DFT results

Q: What does r2SCAN+U give for triclinic O24TiV15 (P1)?
A: The electric field gradient V_zz at Ti is 1.53 ×10²¹ V/m², the quadrupole asymmetry parameter for titanium is 0.60, the magnitude of C_Q(Ti) is 9.14 MHz and the maximum titanium nuclear quadrupole resonance (NQR) frequency is 1.88 MHz.